Cs3VO4 (cesium orthovanadate) [P21/m, no. 11] / r2SCAN / enthalpy of formation -2.35 eV per atom
Be16 Li3 Pd4 Si1 [P-43m, no. 215] / r2SCAN / enthalpy of formation -0.31 eV per atom
(H3O)NO3 (nitric acid monohydrate) [R3c, no. 161] / r²SCAN+rVV10 / enthalpy of formation -0.74 eV per atom
Cs1 Lu1 O12 Pr2 Re2 [R-3, no. 148] / r²SCAN0 / enthalpy of formation -2.61 eV per atom
Au1 Co1 O2 [Pna21, no. 33] / r²SCAN+U / enthalpy of formation -0.57 eV per atom
Al1 As1 Ge2 In2 Li2 [Imm2, no. 44] / r2SCAN / enthalpy of formation -0.35 eV per atom
ordered CuIn1.5Al0.5 [P-4m2, no. 115] / r2SCAN / enthalpy of formation -0.07 eV per atom
Mo7 O30 Sm7 [P-1, no. 2] / r²SCAN+U / enthalpy of formation -2.76 eV per atom
HfWC2 [R-3m] / r2SCAN / enthalpy of formation -0.51 eV per atom
N1 O2 Th1 Y1 [Ibca, no. 73] / r2SCAN / enthalpy of formation -3.15 eV per atom
Ta3 W2 [I4/mmm, no. 139] / r²SCAN+rVV10 / enthalpy of formation -0.09 eV per atom
Mg4CdZnSbAs3 [P3m1] / r2SCAN / enthalpy of formation -0.52 eV per atom
PbAl2O4 (lead aluminate) [Ama2, no. 40] / r2SCAN / enthalpy of formation -2.70 eV per atom
Mn2TiSi [Fm-3m] / r2SCAN / enthalpy of formation -0.40 eV per atom
As2 Se1 Te2 [P21/c, no. 14] / r²SCAN+D4 / enthalpy of formation -0.02 eV per atom
Ba2 K1 N11 Si2 V4 [P4bm, no. 100] / r2SCAN / enthalpy of formation -1.12 eV per atom
ScAu2Sn [Fm-3m] / r2SCAN / enthalpy of formation -0.57 eV per atom
Cs2 Li1 O4 Ta1 [Cmc21, no. 36] / r2SCAN / enthalpy of formation -2.52 eV per atom
Cd1 La1 O1 P1 [P4/nmm, no. 129] / r2SCAN / enthalpy of formation -1.99 eV per atom
Cu3 O2 Rb1 [P-3m1, no. 164] / r2SCAN / enthalpy of formation -0.79 eV per atom
B1 N1 Ti2 [Cmcm, no. 63] / r2SCAN / enthalpy of formation -1.45 eV per atom
Bi2 La4 Sb1 [I-42d, no. 122] / PBEsol / enthalpy of formation -1.02 eV per atom
Sb1 Sc2 Te1 [R-3m, no. 166] / r²SCAN+rVV10 / enthalpy of formation -1.25 eV per atom
kamiokite (Fe2Mo3O8) / r²SCAN+U / enthalpy of formation -1.78 eV per atom